DFT results

We ran DFT-LDA on alpha-Ti$_{3}$C$_{2}$Si (remark: doubtful: it includes the strain energy of another functional's geometry) and found that its energy of formation is -0.93 eV per atom.